DFT results

Q: What does PBEsol on HSE06+D3(BJ) geometries give for a regular Sn-Al bond with added H (charge +1; 0.3 Å into the SnO from the interface; nearest its centre are Al at 1.3 Å, O at 1.7 Å and H at 1.8 Å) in a stack of a-Al₂O₃ on SnO(001) (remark: atoms' shifts narrowly missed their lab check; one small model of the interface; the passivant doesn't stay bonded at the defect; the named bond stays whole, and another breaks)?
A: The initial-state O 1s core-electron binding energy shift (ΔCEBE) induced by the defect on one atom lying 2.9 Å from its centre, the higher in value of 2 classes at that radius is 0.36 eV, the defect-induced O 1s core-level binding energy shift (initial-state approximation, mean of 2 atoms at 3.3 Å from the defect centre) is 0.08 eV, the change in initial-state Sn 3d binding energy caused by the defect at one atom 3.3 Å from its centre is 0.13 eV, the change in initial-state Al 2p binding energy caused by the defect at one atom 3.3 Å from its centre is 0.47 eV, the change in initial-state Al 2p binding energy caused by the defect at one atom 3.6 Å from its centre is 0.51 eV and the change in initial-state Al 2p binding energy caused by the defect at one atom 3.7 Å from its centre is 0.27 eV.

Task: estimate the rev-vdW-DF2 on r2SCAN+rVV10 geometries result for the reaction Si-N + HCl → Si-Cl + H-N of one molecule with one Si-N bond in amorphous Hf2Si2O5N2 (at one 1.72 Å bond picked as typical, with the attacked Si bonded to 2 O and 2 N, and the leaving N to 3 Si at angles of 109° and 128° to the bond) (remark: barely checked against measurements; a learned potential made the glass; other bonds change too; probably about 0.2 eV too low, to judge by coupled cluster on molecules; the search is unsure in glasses with a metal; the attacked bond doesn't fully break).
Answer: barrier height ΔE‡ relative to the infinitely separated molecule and glass 2.11 eV

Task: estimate the HSE result for the Zn-vacancy pair (Zn_Al–v_Al) in w-aluminum nitride (charge 0, spin 1, about Cs symmetry, nucleus: Al with 4 N at 1.85 to 1.90 Å, 4.66 Å from the atom with the most spin, mean of 2 alike) (remark: the ground state is unsure; may be spin-contaminated; the isotropic part lacks core polarization).
Answer: ²⁷Al Fermi contact coupling A_iso 14.6 MHz and b(²⁷Al) = (A∥ − A_iso)/2 -0.76 MHz

Task: estimate the ωB97M-V/SMD//B3LYP-D4 with no outer waters result for [CrO₂(C₃H₃O₄)(OH)]⁰(aq) (tetrahedral, singlet, ligand bound by 1 carboxyl O, protonated at carboxyl O; ligand, in any protonation state: malonate).
Answer: Cr–O(carboxyl) Wiberg bond index 0.65, Wiberg bond index (WBI) of the Cr–oxo bond 1.84 and Wiberg index for the chromium–hydroxide bond 0.93

Q: What does harmonic transition-state theory on r2SCAN+rVV10//rev-vdW-DF2 give for the reaction Ir(CH2CHCHCH2)(Cp)* → Ir(Cp)* + CH2CHCHCH2* on Ir(211) precovered with 7.7 CO per nm² (1.82 nm² surface supercell) (remark: the same calculation in rev-vdW-DF2 missed its lab check on clean surfaces' barriers; the saddle has no imaginary mode on a rigid slab; may be too fast, as any rise to the separated fragments isn't counted)?
A: The base-10 logarithm of the forward reaction rate constant in s⁻¹ at 200 °C is 9.9, the base-10 logarithm of the forward reaction rate constant in s⁻¹ at 300 °C is 10.4, the base-10 logarithm of the forward reaction rate constant in s⁻¹ at 400 °C is 10.8 and the log10 of the reactive uptake coefficient at 300 °C, excluding site blocking by the layer is 0.0.

Q: What does PBEsol ΔSCF on r2SCAN geometries give for the Y-vacancy pair (Y_La–v_O) in hexagonal lanthanum oxide in P-3m1, No. 164 (charge +2, on the O site with 4 La at 2.37 to 2.45 Å, atom: O with 1 Y at 2.39 Å and 5 La at 2.67 to 3.03 Å, 2.4 Å from the defect) (remark: such values missed their lab check)?
A: The ΔEB(O 1s) relative to the same site in the perfect lattice is 0.26 eV and the O 1s core-level shift with respect to the site-averaged pristine bulk value is 0.00 eV.

Task: estimate the rev-vdW-DF2 result for the band of the antisymmetric C-H stretch of CH3 bonded to Si (6 modes per cell) at the reacting site after the step O-H* + SiMe3(NMe2) → O-SiMe3* + HNMe2 on α-cristobalite SiO2(101) with 4.9 single silanols per nm² (1.6 nm² cell) (remark: the product may have lower forms).
Answer: average interatomic distance in the bonds that stretch 1.103 angstrom

Task: estimate the B3LYP-D4/C-PCM result for the second intermediate in the aqueous cleavage of the Si-Si bond of Si(OH)F-Si on an edge of a ten-atom cage cut from silicon and capped with H, as on a (100) face (a cluster model of silicon) by OH⁻ with N(CH3)4⁺ (3 further explicit waters, etchant at 1 mol/L, its parts already together, associative path; at this point: with the bond broken and a new group on the center).
Answer: length of the Si–Si bond to the leaving group 4.299 angstrom

Q: What does B2GP-PLYP-D3(BJ)//ωB97X-D3(BJ) give for the gas-phase dissociative ionization e⁻ + MnCp(CO)(NCMe) → Mn(CO)(NCMe)⁺ (rearranged) + Cp + 2 e⁻ (NCMe: acetonitrile) (remark: not checked against measurements; a ground state's spin is unsure; spin-contaminated)?
A: The 0 K thermochemical threshold energy is 8.48 eV.

Q: What does r2SCAN+rVV10 give for an uncharged 180° domain wall in a CuInP2S6-type monolayer of CuAlP2Se6 (started between two rows of mobile ions, two walls per 4 cells) (remark: not checked against measurements; the wall may be at a saddle, and functionals differ widely)?
A: The domain wall formation energy (< 0 when stripe domains are lower in energy) is -14.28 meV/Å, the DW thickness via the steepest gradient between neighboring rows is 5.2 angstrom and the maximum polar displacement between domain walls normalized to the single-domain value is 1.06.

Task: estimate the HSE06//r2SCAN+rVV10 result for the reaction Cl(g) → Cl(surface) on initially bare GaN(10-10), after adsorbing 6.1 Cl per nm² (0.99 nm² cell) (remark: not checked against measurements; a rebuilt layer, which a real surface needn't reach).
Answer: cumulative average reaction energy up to this coverage, starting from zero -2.68 eV

Q: What does HSE06 ΔSCF on r2SCAN+rVV10 geometries give for an F atom (in CF; bonded to C) of reacted CF2 (split into CF (on Al and O) and F (on Al)) on amorphous Al₂O₃ with a surface fluorine density of 7.2 nm⁻² (adsorbate coverage of 0.90 per nm²) (remark: not checked against measurements; one small patch, and a learned potential made the glass; the surface is metastable, as it has a lower form; other products may be lower)?
A: The EB(F 1s) − EB(F 1s, F bonded to C in CF₂ gas) is -1.51 eV.

Task: estimate the ωB97X-D3(BJ) result for gaseous GaCl2(hmds) (name: (bis(trimethylsilyl)amido)dichlorogallium).
Answer: Hirshfeld partial charge on gallium 0.53 e, partial charge per Cl atom (Hirshfeld) -0.21 e and Hirshfeld charge on the hexamethyldisilazide ligand -0.11 e

Q: What does r²SCAN give for the V_O–P complex in ruthenium dioxide in P4₂/mnm, No. 136 (P coordination: 3 O, host Ru off-site) (remark: run without spin, though r2SCAN would give the crystal moments)?
A: The P LVM energy (lowest of 3 modes, fixed host) is 66 meV, the second-lowest of the three local vibrational mode energies of P (host atoms fixed) is 72 meV and the vibrational quantum hν of P in a rigid host (stiffest of three modes) is 80 meV.

Q: What does DD-r2SCAN give for the N-vacancy pair (N_O–v_Zn) in wurtzite zinc oxide in P6₃mc, No. 186 (spin state with total moment 1 μB for defect charge +2 and 2 μB for defect charge +1) (remark: one charge is never the lowest (negative U); the same atoms are lower as another defect; it has rearranged away from the named sites; the carrier changes its orbital on the way; one vibration describes it poorly; from an extrapolated curve; such barriers missed their lab check, and real ones can be far lower)?
A: The classical thermal barrier for electron capture from the 1D configuration-coordinate model, starting charge state +2 is 1.33 eV, the Marcus barrier height for electron trapping at the defect with charge +2 is 0.22 eV and the Marcus hole-capture barrier, q = +1 is 0.19 eV.

Task: estimate the rev-vdW-DF2 with HSE06 band edges result for Cr at the Al position (Cr_Al) in YAG garnet (at the 16a Wyckoff position, CN = 6 (O), d_avg = 1.92 Å, Δμi = 0 for all exchanged species, referenced to the pure elements) (remark: not checked against measurements).
Answer: formation energy with the Fermi level at midgap 2.81 eV and preferred defect charge q with the electron chemical potential at mid-gap 0.00 e

Q: What does HSE give for interstitial-type O defect near the interface of an orthorhombic Hf₀.₅Zr₀.₅O₂(100) layer on non-crystalline Al₂O₃ (distance to interface 1 = 2.4 Å, in a-Al₂O₃, CN(Al) = 4 at q = 0, CN(Al) = 3 at q = -2) (remark: one site in one model; not converged with the cell's size; this method missed its lab check)?
A: The effective correlation energy U for defect charge q = -1 is -0.62 eV.

Task: estimate the r2SCAN + T-matrix and Boltzmann transport result for Cl on N's site in BN in F-43m (neutral, 1e20 defects/cm³) (remark: this method missed its lab check).
Answer: mean rate of pure mass-difference scattering of phonons by defects at 3 THz 0.069 ns⁻¹, mean rate of pure mass-difference scattering of phonons by defects at 4 THz 0.24 ns⁻¹, mean rate of pure mass-difference scattering of phonons by defects at 6 THz 1.5 ns⁻¹, mean rate of pure mass-difference scattering of phonons by defects at 8 THz 7.0 ns⁻¹, mean rate of pure mass-difference scattering of phonons by defects at 12 THz 99 ns⁻¹ and mean rate of pure mass-difference scattering of phonons by defects at 16 THz 82 ns⁻¹

Q: What does r2SCAN+rVV10 give for the reaction Hf(Me2amd)* + F* + H(Me2amd)(g) → Hf(Me2amd)2* + HF(g) (Me2amd = N,N'-dimethylacetamidinate) at a top Hf atom (originally bonded to 6 F) on HfF₄(-111) surface (surface unit cell of 1.78 nm²) (remark: not checked against measurements)?
A: The ligand uptake energy (negative = exothermic) is -0.03 eV.

Q: What does r²SCAN give for an O atom (bonded to 1 Ga and 3 Zn; 3.42 Å from the defect) at an O vacancy (charge +2; the missing O was bonded to 1 Ga and 2 Zn; nearest metals Zn at 2.3 Å, Zn at 2.4 Å, Ga at 2.5 Å, Zn at 2.9 Å and Ga at 3.0 Å) in amorphous mixed oxide of indium, gallium and zinc in the atomic proportions 1:3:6 (remark: not checked against measurements; a learned potential made the glass; without the cell's charged background, about 0.2 eV higher per unit of positive charge; with the core hole its sign may differ)?
A: The initial-state chemical shift of the O 1s binding energy from its mean in the defect-free film is 0.73 eV and the O 1s binding energy shift in the initial-state approximation, relative to the same atom without the defect is 0.22 eV.

Q: What does harmonic transition-state theory on r2SCAN+rVV10//rev-vdW-DF2 give for HCOOH* dissociation to CHOH* + O* on CO/Mo(110) with 10.7 CO species/nm² (1.12 nm² surface supercell) (remark: the same calculation in rev-vdW-DF2 missed its lab check on clean surfaces' barriers; any barrier to entering the layer is left out)?
A: The log10 of the reactive uptake coefficient at 300 °C, excluding site blocking by the layer is -3.1.

Task: estimate the r2SCAN ΔSCF on r2SCAN+rVV10 geometries result for an F atom (bonded to 2 Ga of the surface) of reacted MoF6 (split into F4Mo (on Ga and O) and 2 × F (on Ga)) on bare β-Ga2O3(010) (coverage 0.73 per nm²) (remark: not checked against measurements; the surface is metastable, as it has a lower form; other products may be lower).
Answer: EB(F 1s) − EB(F 1s, F bonded to Mo in MoF₆ gas) -1.88 eV, initial-state component of the F 1s binding energy shift with respect to F bound to Mo in gaseous MoF₆ -1.17 eV and F 1s BE shift due to final-state effects, referenced to F bound to Mo in MoF₆ vapor -0.71 eV

Q: What does r2SCAN on HSE06 geometries give for N on O's site next to Ta on Hf's site in HfZrO4 in Pc (polar orthorhombic phase, Hf and Zr in alternate (001) planes, charge -1, spin 1/2, on the O site with 2 Hf and 2 Zr at a mean 2.19 Å, about C1 symmetry, nucleus: Zr with 6 O at 2.07 to 2.28 Å and 1 N at 2.09 Å, 3.42 Å from the atom with the most spin) (remark: hardly checked against measurements for such a metal; the isotropic part lacks core polarization; in a test radical the isotropic part was over 25% off the all-electron value)?
A: The ⁹¹Zr anisotropic hyperfine coupling constant b (A∥ = a + 2b) is 0.56 MHz.

Q: What does ωB97M-V/SMD//B3LYP-D4 give for the aqueous oxidation of the Ge-H bond of Ge(GeH3)F2-H (a cluster model of germanium) by peracetic acid (3 further explicit waters, etchant at 1 mol/L, multistep oxidation) (remark: this method missed its lab check; probably too high, as this functional overestimates saddles with a long O-O bond; ωB97M-V's barriers for Ge and SiGe are far above those from measured etch rates)?
A: The gas-phase electronic energy component of the Gibbs free energy of activation at 25 °C is 62.8 kJ/mol, the continuum solvation correction ΔΔG_solv to the free-energy barrier at 25 °C is 12.3 kJ/mol, the contribution of the zero-point energy change to the free energy of activation at 25 °C is -1.5 kJ/mol, the thermal enthalpy contribution to ΔG‡ at 25 °C is 0.2 kJ/mol and the entropy correction (-TΔS) to the Gibbs activation energy at 25 °C is 53.0 kJ/mol.